Fr2TeCl6 in Fm-3m, +1.6% biaxial strain in the (110) plane
functional: DFT-HSE06
cell volume per atom: 36 Å^3/atom

InHf$_4$C$_2$As in P$\bar{6}$m2, no. 187
functional: DFT-r2SCAN
cell volume per atom: 17 Å^3/atom

Sc$_2$Pr$_2$PbO$_7$ in I4/mmm, no. 139, 2 GPa
functional: PET-OMat-S (machine-learned potential)
cell volume per atom: 14 Å^3/atom

PdCu3Au in Cm
functional: PET-OMat-S (machine-learned potential)
cell volume per atom: 14 Å^3/atom